DFT results

compound & space group & system & method & remark & result \\
\hline
C1 Ge1 Pb1 Si8 Sn1 & P1, No. 1 & - & TM & doubtful: it includes the strain energy of another functional's geometry & formation energy 0.24 eV/atom \\
LiLu2RuO6 & P21/c & -2.4% uniaxial strain along [010] & HSE06 hybrid DFT & - & lowest optical phonon at the zone centre (negative if imaginary) 59.93 cm⁻¹ \\